HfO₂(001) (monoclinic, clean surface), surface Hf atom (bonded to 6 O, and to N of the adsorbate; 0.6 Å below the adsorbate-free surface's top heavy atom) beside intact adsorbed HfCp(NMe2)3, coverage 0.95 per nm² | HSE06 ΔSCF on r²SCAN+rVV10 geometries (remark: its lab check passed, but had no case like this; the surface is metastable, as it has a lower form; partly dissociated, with a bond stretched by over 18%; a bond of the surface opens; less sure for a transition metal in a compound) | Hf 4f7/2 CLS relative to the substrate component -0.21 eV